{"formula": "orthorhombic Ga2B2N3As", "sg": "Pmm2", "xc": "r²SCAN+rVV10", "remark": "doubtful", "hole mass (harmonic mean over directions) [m_e]": 1.407}
{"formula": "orthorhombic ScPb2NbO6", "sg": "Amm2", "case": "-1% biaxial strain in the (001) plane", "xc": "MS2", "hole mass (harmonic mean over directions) [m_e]": 0.561, "energy relative to the unstrained cell [meV/atom]": 2.484, "mean in-plane stress, positive in tension [GPa]": -2.633}
{"formula": "rhombohedral ordered LiTa0.5Nb0.5O3", "sg": "R-3", "case": "+2% biaxial strain in the (0001) plane", "xc": "DFT-PBEsol", "remark": "doubtful", "hole mass (harmonic mean over directions) [m_e]": 1.814}
{"formula": "monoclinic Na3HF2", "sg": "C2/m", "case": "-0.8% uniaxial strain along [100]", "xc": "rev-vdW-DF2", "remark": "doubtful", "hole mass (harmonic mean over directions) [m_e]": 3.001}
{"formula": "wurtzite-derived magnesium germanium nitride", "case": "-3% biaxial strain in the (001) plane", "xc": "r²SCAN+rVV10", "hole mass (harmonic mean over directions) [m_e]": 0.679}
{"formula": "monoclinic PbZrTa2Se8", "sg": "Cm", "xc": "DFT-PBE", "remark": "doubtful: the gap is so narrow that the bands may be inverted", "hole mass (harmonic mean over directions) [m_e]": 1.545}
{"formula": "rhombohedral Bi2LuAlO6", "sg": "R3", "xc": "DFT-PBE", "hole mass (harmonic mean over directions) [m_e]": 1.535}
{"formula": "monoclinic ordered Li2HgSi0.5Ge0.5O4", "sg": "Pm", "xc": "DFT-PBE", "remark": "doubtful", "hole mass (harmonic mean over directions) [m_e]": 1.436}